Simulation summary

HSE06 + Boltzmann transport with a constant mean free path run on CaZnSi in P63/mmc, r2SCAN structure (remark: the same calculation in r2SCAN missed its lab check; its Fermi surface is small, so slight doping could change this greatly; the mean Hall coefficient's sign depends on the scattering that is assumed) finished: ordinary R_H at 295 K (H ∥ a, low-field limit, negative if electron-like) = -145 ×10⁻¹⁰ m³/C, low-field ordinary Hall coeff. (295 K, B ∥ c, n-type negative) = 132 ×10⁻¹⁰ m³/C, orientationally averaged weak-field ordinary Hall coefficient at 295 K = -52.4 ×10⁻¹⁰ m³/C